clean TiN(100) surface, inhibitor layer of (dimethylamino)dimethyl(octyl)silane (bound by SiMe2(nOct)(NMe2) → SiC12H28N* + ½ H2), surface cell area 1.78 nm² / rev-vdW-DF2//r2SCAN+rVV10 (remark: r2SCAN+rVV10 missed its lab check on layers' densities and losses; this layer may not form) / mean reaction energy of the molecules added between 0 and 0.6 per nm² -0.84 eV
surface-hydroxylated (-111)-oriented monoclinic HfO₂ carrying 2.3 terminally bound and 2.3 bridged OH per nm², inhibitor layer of aniline (bound by aniline + OH* → C6H6N* + H2O), surface cell area 1.31 nm² / rev-vdW-DF2//r2SCAN+rVV10 (remark: r2SCAN+rVV10 missed its lab check on layers' densities and losses) / mean reaction energy of the molecules added between 0 and 0.8 per nm² 0.24 eV